Computed values

According to vdW-DF2, Mo3WO12 (space group P1, #1) (+3% biaxial strain parallel to (001)) has a calculated band gap of 1.44 eV.
At the r2SCAN level, alpha-NaFeO2-type SrHfN2 (space group R-3m) shows a calculated band gap of 0.63 eV.
According to SCAN+rVV10, laitakarite (Bi4Se3) (space group R-3m) (-1.5% uniaxial strain along [1-100]) has a calculated band gap of 0.00 eV.
At the HSE06 level, BaCdLa2O5 (space group Immm, #71) shows a calculated band gap of 3.07 eV.
At the MS-PBEl level, beta-NiAl (+4.5% [110]/[001] shear strain) shows a calculated band gap of 0.00 eV. As measured, unstrained NiAl (CsCl structure, Pm-3m) has a band gap of 0 eV (metallic, no gap).
At the PBEsol level, α-SnS (space group Pnma, #62) (uniaxial strain ∥ [010]: -1.5%) shows a calculated band gap of 0.44 eV. Experimentally, unstrained SnS (orthorhombic, Pnma) has a band gap of 1.08 eV.
At the rev-vdW-DF2 level, Cr2GaC (space group C2/m) shows a calculated band gap of 0.00 eV. Experiment gives Cr2GaC (Cr2AlC type, P63/mmc) a band gap of 0 eV (a metal, no gap).
According to DD-r2SCANH, TiGeO4 (space group I41/a, #88) has a calculated band gap of 4.67 eV.
At the MS-B86bl level, HfZr2Au (space group P4/mmm) shows a calculated band gap of 0.00 eV.
At the evGW0@r2SCAN level, Zn6Te5Se (space group Cm) shows a calculated band gap of 2.13 eV.
At the PBEsol level, ZrCoNiZn (space group F-43m, #216) (uniaxial strain ∥ [111]: +0.5%) shows a calculated band gap of 0.00 eV.
According to optB88-vdW, MgCd3S4 (space group R3m, #160) (-1.5% biaxial strain parallel to (10-10)) has a calculated band gap of 1.31 eV.
According to HSE06, Cd4HgSSe4 (space group R3m, #160) (-0.8% biaxial strain parallel to (0001)) has a calculated band gap of 0.95 eV.
According to r2SCAN, MgHgSn2As4 (space group I-4) (remark: doubtful: the gap is so narrow that the bands may be crossed or inverted) has a calculated band gap of 0.13 eV.
According to LDA, BaSr2CaSe4 (space group Cmmm, #65) (+1.5% biaxial strain parallel to (010)) has a calculated band gap of 1.77 eV.
At the PBEsol level, LiCu2VS3Se (space group Cm) shows a calculated band gap of 0.90 eV.
At the rVV10 level, GaAl3N3Sb (space group P3m1, #156) shows a calculated band gap of 0.00 eV.
According to mBJ, Ba2LaNbO6 (space group C2/m, #12) (uniaxial strain ∥ [100]: -2%) has a calculated band gap of 4.07 eV.
According to r2SCAN, MgZn2WO6 (space group R3) has a calculated band gap of 3.04 eV.
At the HSE06 level, Cu3NbSe3Te (space group R3m, #160) shows a calculated band gap of 1.94 eV.
At the SCAN level, V3Mo2 (space group R-3m, #166) shows a calculated band gap of 0.00 eV.
At the PBEsol level, CrCo2 (space group C2/m) (on the lattice of CrRh2) shows a calculated band gap of 0.00 eV.
At the PBEsol level, Nb4AgPd (space group Cmmm, #65) shows a calculated band gap of 0.00 eV.
According to OFR2, Ta2Al3In (space group Fmmm, #69) has a calculated band gap of 0.00 eV.